Simulation summary

Crystal & Case & Theory & Result \\
\hline
the reaction (CH3)3CNH2* → CH3C(CH2)(CH3)NH2* + H* on Ru(0001) precovered with 2.5 acac per nm² & 1.59 nm² cell, acac: acetylacetonate & rev-vdW-DF2 & r(C···H) of the scissile bond in the transition structure 1.58 Å; absolute value of the transition-state imaginary frequency, frozen slab 918 cm-1; transition-state net Bader charge of the adsorbate 0.00 e; zero-point energy correction to the forward activation energy -0.15 eV \\
c-[C(O)CH$_{2}$CH$_{2}$CHCHCH$_{2}$CH$_{2}$CH]* + O* → c-[C(O)CH$_{2}$CH$_{2}$CCHCH$_{2}$CH$_{2}$CH]* + OH* on Pt(111) & - & rev-vdW-DF2 & r(C···H) of the scissile bond in the transition structure 1.33 Å; hydrogen-oxygen distance in the activated complex (bond being formed) 1.29 Å; absolute value of the transition-state imaginary frequency, frozen slab 1339 cm-1; transition-state net Bader charge of the adsorbate -0.56 e; zero-point energy correction to the forward activation energy -0.18 eV \\